[r2SCAN] InGaZnO4 in the amorphous state, O atom (bonded to 1 In, 1 Ga and 1 Zn; 3.73 Å from the defect) at an O vacancy holding two H (charge +2; as one H on metal and a hydroxyl; the missing O was bonded to 2 In, 1 Ga and 1 Zn; nearest metals Ga at 2.0 Å, In at 2.2 Å, Zn at 2.5 Å, In at 2.5 Å and Zn at 3.2 Å) (remark: not checked against measurements; a learned potential made the glass; without the cell's charged background, about 0.2 eV higher per unit of positive charge; with the core hole its sign may differ): ΔEB(O 1s, initial state) with respect to the pristine-film O average = -0.09 eV, defect-induced initial-state shift in the O 1s binding energy of the same atom = 0.21 eV